Computed values

hybrid DFT (HSE06) run on CrTiVSe4 (chromium titanium vanadium selenide) (Cm, No. 8) finished: calculated band gap = 1.18 eV
hybrid DFT (HSE06) run on Ca4NiO6 (calcium nickel oxide) (R-3c, No. 167) finished: calculated band gap = 3.04 eV